DFT results

PBEsol on r2SCAN+rVV10 geometries run on free-standing (111) slab of monoclinic (P21/c) ZrO2 with 6 cation layers, without passivation, 1 La at Zr sites and 1 H interstitials per 49 Å² cell, dopants in the second cation layer (remark: the same calculation in r2SCAN+rVV10 missed its lab check) finished: segregation energy from the film's middle (negative if favorable) = -0.750 eV per La